DFT results

compound	case	theory	remark	gain in potential energy (at 1.2 fs) [eV]	gain in potential energy (at 9.2 fs) [eV]	gain in potential energy (at 17.3 fs) [eV]	gain in potential energy (at 25.4 fs) [eV]	gain in potential energy (at 34.1 fs) [eV]	gain in potential energy (at 37 fs) [eV]
(100)-oriented Si slab with a 2×1 reconstruction and every dimer atom singly terminated by Br	one impact of a neutral 25 eV Br atom, straight down the normal, aimed 0.93 Å off the Br atom sitting 2.1 Å above the top and 0.70 Å off the Si atom at the top, slab at 0 K, depth measured downward from the host's highest atom, negative above	r²SCAN molecular dynamics	one trajectory, not a mean	-0.22	-0.27	-0.26	0.83	7.28	9.01